With r2SCAN+D3(BJ), we obtain for monoclinic ordered Ba0.5Sr0.5Bi2O4 (Cm, no. 8) an energy of mixing from SrBi2O4 and BaBi2O4 in the C2/m structure of 3.879 meV/atom.